First-principles data

C3H20N4S10 [Fmm2] (pressure: 1.5 GPa) was studied in r2SCAN+D3(BJ), where its longest S bond length in the first coordination shell equals 1.721 angstrom and its volumetric change equals -9.426 %.